{"compound": "Ag2Cu4SnAu", "space_group": "P3m1", "system": "1 + 1 superlattice", "method": "PBEsol", "DOS within ~0.4 eV of EF [states/eV per atom]": 0.320}
{"compound": "bcc elemental tantalum", "method": "r²SCAN", "DOS within ~0.4 eV of EF [states/eV per atom]": 1.239, "Drude ħω_p (rms average over x, y and z) [eV]": 8.815, "product of resistivity and electron mean free path, averaged over directions [10⁻¹⁶ Ω m²]": 4.349, "experiment": "plasma energy = 6.2 eV"}